Computed values

Task: estimate the PBE0-D3(BJ) result for gaseous Ti(OH)(OMe)3.
Answer: min. d(Ti-O) (central atom–ligand) 1.783 angstrom, maximum centre–ligand Ti–O bond distance 1.821 angstrom, intrinsic atomic orbital charge on the central Ti 1.52 e and Bader partial charge on the Ti centre 2.33 e

Task: estimate the ωB97X-D3(BJ) result for gaseous Ti(OiPr)3 (name: triisopropoxotitanium).
Answer: minimum Ti–O distance between central atom and ligand 1.795 angstrom, maximum centre-to-ligand Ti–O distance 1.809 angstrom, minimum bond angle θ(O–Ti–O) 119 degrees and max. bond angle O-Ti-O 120 degrees

Q: What does PBE0-D3(BJ) give for gaseous Ti(OMe)4(NH3)?
A: The min. d(Ti-O) (central atom–ligand) is 1.780 angstrom, the maximum centre–ligand Ti–O bond distance is 1.844 angstrom, the R(Ti-N), central atom-ligand is 2.296 angstrom, the intrinsic atomic orbital charge on the central Ti is 1.53 e and the Bader partial charge on the Ti centre is 2.34 e.

Q: What does r2SCAN give for BaTiO$_3$ (P4mm, #99) (tetragonal perovskite structure, in tension along [100], other stresses relaxed) (remark: in r2SCAN the structure is unstable, or nearly so, even before it's strained)?
A: The smallest titanium–oxygen separation at maximum stress between atoms that were neighbours at zero strain is 1.78 angstrom, the length of the longest original Ti–O bond at the stress maximum is 2.48 angstrom, the smallest barium–oxygen separation at maximum stress between atoms that were neighbours at zero strain is 2.71 angstrom and the length of the longest original Ba–O bond at the stress maximum is 3.13 angstrom.

Task: estimate the ωB97X-D3(BJ) result for gaseous Ti(OEt)4⁺ (doublet, cation of: tetraethoxotitanium).
Answer: minimum Ti–O distance between central atom and ligand 1.737 angstrom, maximum centre-to-ligand Ti–O distance 2.067 angstrom, minimum bond angle θ(O–Ti–O) 105 degrees and max. bond angle O-Ti-O 112 degrees

Q: What does ωB97X-D3(BJ) give for gaseous Ti(OtBu)3 (name: tris(tert-butoxo)titanium)?
A: The minimum Ti–O distance between central atom and ligand is 1.791 angstrom, the maximum centre-to-ligand Ti–O distance is 1.805 angstrom, the minimum bond angle θ(O–Ti–O) is 120 degrees and the max. bond angle O-Ti-O is 121 degrees.